First-principles data

DFT (r2SCAN) predicts that Sc5GeS5 (C2/m, no. 12) has an average volume of scandium atoms by Bader partitioning of 10.6 Å3, an average volume of germanium atoms by Bader partitioning of 28.4 Å3 and an average volume of sulfur atoms by Bader partitioning of 27.4 Å3. DFT (r2SCAN) gives antiperovskite Pr3AlC (Pm-3m, no. 221) an average volume of praseodymium atoms by Bader partitioning of 24.5 Å3, an average volume of aluminum atoms by Bader partitioning of 45.3 Å3 and an average volume of carbon atoms by Bader partitioning of 18.1 Å3. DFT (r2SCAN) predicts that HfTiZn (P4/nmm, no. 129) has an average volume of hafnium atoms by Bader partitioning of 18.3 Å3, an average volume of titanium atoms by Bader partitioning of 13.8 Å3 and an average volume of zinc atoms by Bader partitioning of 20.0 Å3. DFT (r2SCAN) gives Zr3TiAl8 (R3m, no. 160) an average volume of zirconium atoms by Bader partitioning of 17.4 Å3, an average volume of titanium atoms by Bader partitioning of 14.2 Å3 and an average volume of aluminum atoms by Bader partitioning of 17.5 Å3. DFT (r2SCAN) predicts that AgZnSn (C2/m, no. 12) has an average volume of silver atoms by Bader partitioning of 19.7 Å3, an average volume of zinc atoms by Bader partitioning of 15.2 Å3 and an average volume of tin atoms by Bader partitioning of 25.4 Å3. r2SCAN+rVV10 gives GaAlSe3 (Cc, no. 9) an average volume of gallium atoms by Bader partitioning of 14.6 Å3, an average volume of aluminum atoms by Bader partitioning of 6.4 Å3 and an average volume of selenium atoms by Bader partitioning of 34.1 Å3. DFT (r2SCAN) predicts that δ-TiH2 has an average volume of titanium atoms by Bader partitioning of 9.6 Å3 and an average volume of hydrogen atoms by Bader partitioning of 5.9 Å3. DFT (r2SCAN) predicts that V5Rh4Ir (P4/mmm) has an average volume of vanadium atoms by Bader partitioning of 9.7 Å3, an average volume of rhodium atoms by Bader partitioning of 17.1 Å3 and an average volume of iridium atoms by Bader partitioning of 18.1 Å3. DFT (r2SCAN) predicts that MgMnPt2 (P4/mmm) has an average volume of magnesium atoms by Bader partitioning of 5.0 Å3, an average volume of manganese atoms by Bader partitioning of 10.9 Å3 and an average volume of platinum atoms by Bader partitioning of 22.4 Å3. DFT (r2SCAN) gives Rb3NaBe2F8 (P-3m1) an average volume of rubidium atoms by Bader partitioning of 24.5 Å3, an average volume of sodium atoms by Bader partitioning of 7.8 Å3, an average volume of beryllium atoms by Bader partitioning of 1.3 Å3 and an average volume of fluorine atoms by Bader partitioning of 15.9 Å3. r2SCAN+U gives Ra2Cr2Ti4O13 (C2/m, no. 12) an average volume of radium atoms by Bader partitioning of 26.4 Å3, an average volume of chromium atoms by Bader partitioning of 7.6 Å3, an average volume of titanium atoms by Bader partitioning of 7.0 Å3 and an average volume of oxygen atoms by Bader partitioning of 13.4 Å3. DFT (r2SCAN) gives Ti2Pd4Cu3 (C2/m, no. 12) an average volume of titanium atoms by Bader partitioning of 9.5 Å3, an average volume of palladium atoms by Bader partitioning of 17.0 Å3 and an average volume of copper atoms by Bader partitioning of 12.5 Å3.